Formula & Case & Method & Remark & Quadrupole coupling C_Q of ¹⁷O [MHz] \\
\hline
low-density amorphous InGaZnO₄ (4.75 g/cm³) & O atom (bonded to 1 In and 3 Zn at 1.96 to 2.15 Å), defect-free, quenched sample 6 & LAK on r2SCAN geometries & such values missed their lab check; a learned potential made the glass & -1.62 \\